Calculated properties

Li₂CuCo₂O₆ in C2/m / r²SCAN+U / formation energy per atom: -1.34 eV atom⁻¹
Na2CdGeO4 in Pmn21 / HSE / theoretical band gap: 3.76 eV
GaPO₄ in C2/m / GGA-PBE / mass density: 4.35 g/cm^3 / formation energy with respect to competing phases: 141 meV per atom / cohesive energy (E_coh): 5.06 eV atom⁻¹; vs measured: GaPO4 (trigonal, P3121): density = 3.567 g/cm³
Ag₃F₁₃ in P1̄ / GGA-PBE / formation energy per atom: -0.71 eV atom⁻¹